| Compound | Case | Functional | Remark | Result |
|---|---|---|---|---|
| H/Si(111) at 1 ML coverage (one H atop each surface Si) | band of the N-C stretch of CH2 bonded to C and N (mixed with the N-C stretch of CH3 bonded to N; skeletal bend at Hf bonded to three N and Si; 3 modes per cell) at the reacting site after the step Si-H* + Hf(NEtMe)4 → Si-Hf(NEtMe)3* + HNEtMe, 1.2 nm² supercell | PBEsol | not checked against measurements; the product may have lower forms | IR intensity per cell with the field normal to the surface 3.6 km/mol |
| hydroxylated (-111) surface of monoclinic HfO2 with 2.3 terminal OH/nm² and 2.3 bridging OH/nm² | band of the umbrella of CH3 bonded to Si (3 modes per cell) at the reacting site after the step O-H* + SiMe3Cl → O-SiMe3* + HCl, 1.3 nm² supercell | PBEsol | not checked against measurements; the product may have lower forms; rough, from few k-points | IR intensity per cell summed over both in-plane directions 120 km/mol |
| β-Si3N4(0001) surface terminated with 6.0 NH2 and 6.0 NH per nm² | band of the rock of CH3 bonded to Si (the highest in wavenumber of 3 such; 2 modes per cell) at the reacting site after the step N-H* + SiMe3Cl → N-SiMe2Cl* + CH4, 1.5 nm² supercell | PBEsol | not checked against measurements; the product may have lower forms | IR intensity per cell with the field normal to the surface 5.3 km/mol |
| clean Si0.25Ge0.75(001)-2×1 | band of the Si-Si stretch of SiH2 bonded to two Si (mixed with the Si-Si stretch of SiH3 bonded to Si; motion of the slab's own bonds; one mode per cell) at the reacting site after the step Si2H6(g) → Si2H5* + H* (at the two atoms of one dimer (bare Si and bare Si)), 2.5 nm² supercell | r2SCAN+rVV10 | not checked against measurements; this method's intensities are noisy on Si and Ge, and weak ones by twofold or more; the product may have lower forms | IR intensity per cell with the field normal to the surface 0.6 km/mol |
| (2×1)-reconstructed Ge(100) surface with each dimer capped by one OH and one H and all OH on the same side of the row | band of the bend of OH bonded to Ge and Hf (the lower in wavenumber of 2 such; one mode per cell) at the reacting site after the step O-H* + HfCl4 → O-HfCl3* + HCl, 1.3 nm² supercell | PBEsol | not checked against measurements; the product may have lower forms | IR intensity per cell with the field normal to the surface 0.8 km/mol |
| α-cristobalite SiO2(101) surface with 4.9 single silanol groups per nm² | band of the antisymmetric Si-H stretch of SiH2 bonded to I and O (one mode per cell) at the reacting site before the step O-SiH2I* + H2O → O-SiH2(OH)* + HI (earlier: SiH2I2 binds at O-H and loses I as HI), 1.6 nm² supercell | r2SCAN+rVV10 | not checked against measurements | IR intensity per cell with the field normal to the surface 11 km/mol |
| hydroxylated monoclinic ZrO2(-111) (bridging OH density 4.5 nm⁻²) | band of the bend of OH bonded to two Zr (the highest in wavenumber of 4 such; one mode per cell) at the reacting site after the step O-H* + MoO2Cl2 → O-MoO2Cl* + HCl, 1.3 nm² supercell | PBEsol | not checked against measurements; the product may have lower forms; rough, from few k-points | IR intensity per cell summed over both in-plane directions 140 km/mol |
| (0001) face of 4H-SiC with each surface silicon capped by a single OH group | band of the antisymmetric deformation of CH3 bonded to Si (6 modes per cell) at the reacting site after the step O-H* + SiMe3(NMe2) → O-SiMe3* + HNMe2, 1.0 nm² supercell | rev-vdW-DF2 | not checked against measurements; an idealized termination; the product may have lower forms | IR intensity per cell with the field normal to the surface 6.8 km/mol |
| InP(100)-(2×2), ending in P dimers with one H each | band of the bend of PH bonded to two In and P (the lower in wavenumber of 2 such; 4 modes per cell), 1.4 nm² cell | r2SCAN+rVV10 | not checked against measurements | IR intensity per cell with the field normal to the surface 0.0 km/mol |
| AlN(10-10) with NH2 and H coadsorbed one per site on all first-layer Al and N atoms respectively | band of the antisymmetric N-H stretch of weakly hydrogen-bonded NH2 bonded to Al (4 modes per cell) at the reacting site after the step N-H* + MoO2Cl2 → N-MoO2Cl* + HCl, 0.9 nm² supercell | PBEsol | not checked against measurements; the product may have lower forms; rough, from few k-points | IR intensity per cell summed over both in-plane directions 290 km/mol |
| (0001)-oriented α-Al2O3 with a hydroxylated surface (15.3 bridging OH sites/nm²) | band of the bend of OH bonded to two Al (mixed with the bend of OH bonded to two Al and Hf; the lower in wavenumber of 2 such; 3 modes per cell) at the reacting site after the step O-H* + HfI4 → O-HfI3* + HI, 1.4 nm² supercell | PBEsol | not checked against measurements; the product may have lower forms; rough, from few k-points | IR intensity per cell summed over both in-plane directions 600 km/mol |